DFT results

methylated a-SiO₂ (SiOCH model) with 2.8 Si-CH₃ and 1.4 OH per nm², reaction O-H* + SiH3(NiPr2) → O-SiH3* + HNiPr2 (SiH3(NiPr2) = (diisopropylamino)silane), in-plane cell area 1.45 nm²
functional: HSE06-D3(BJ)//r2SCAN+rVV10
remark: r2SCAN+rVV10 missed its lab check on barriers; one patch of a glass that a learned potential made; the slab may have a lower form
transition-state energy relative to the adsorbed state: 0.33 eV
TS energy relative to separated reactants: -0.48 eV

Si(001)-2x1:Cl, reaction SiCl2(g) + Cl* → SiCl3* (insertion in a surface bond) at a surface Si atom, in-plane supercell area 2.36 nm²
functional: rev-vdW-DF2//r2SCAN+rVV10
remark: not checked against measurements
forward reaction barrier from the adsorbed state: 0.37 eV
transition state energy with respect to the isolated reactants: 0.11 eV
reverse barrier height E_b,rev: 1.42 eV
E_a,overall (largest energy increase from any state to a later one): 0.37 eV